DFT results

compound	space group	method	remark	result
Na2CN2	C2/m	HSE06	-	calculated E$_{g}$ 4.66 eV
(H3O)Ge2HBr2	R3m	r2SCAN+rVV10	-	calculated E$_{g}$ 0.64 eV
Tl$_{2}$SnCl$_{4}$F$_{2}$	C2/m, monoclinic	r2SCAN+rVV10	-	highest Γ-point phonon frequency without LO–TO splitting 530 1/cm; position of the strongest Raman peak between 120 and 400 cm⁻¹ 293 1/cm; Raman efficiency of the most intense line between 120 and 400 cm⁻¹ 166.7 10⁻⁹ per cm and steradian; total Raman scattering efficiency in the 120–400 cm⁻¹ range (excluding LO modes) 328.3 10⁻⁹ per cm and steradian; Raman peak area ratio A(strongest, 120–400 cm⁻¹)/A(total above 50 cm⁻¹) for non-LO modes 33 %
Ba$_{2}$CuSi	P6$_{3}$/mmc, hexagonal	r2SCAN	-	enthalpy of formation -0.32 eV/atom
LiGaO$_{2}$ (lithium metagallate)	P-4m2, tetragonal	r2SCAN+rVV10	-	net magnetic moment μ 0.00 Bohr magnetons per atom
CaAgBr3	R-3c	r2SCAN+rVV10	-	mass density 4.28 g/cm³; energy above the convex hull of competing phases 44 meV/atom; E$_{coh}$ per atom 3.47 eV/atom
NSF$_{3}$	P6$_{3}$mc, hexagonal	r2SCAN+D4	-	net magnetic moment μ 0.00 Bohr magnetons per atom
TiB12	Fm-3m	r2SCAN, from the Fermi surface	-	average plasma frequency 5.70 eV
Ca(SCN)$_{2}$ (calcium thiocyanate)	Immm, orthorhombic	r2SCAN+rVV10	without LO-TO splitting	highest optical phonon frequency at Γ 2090 1/cm
Rb2LiSbCl6	P-3m1	r2SCAN+rVV10, calibrated	-	antimony-121 chemical isomer shift -10.84 mm/s
MgGa3	Pm-3m	r2SCAN	-	average volume per atom 17.8 Å³ per atom
CsBiSe$_{2}$	R-3m, rhombohedral	r2SCAN+rVV10	-	calculated lowest direct bandgap 1.74 eV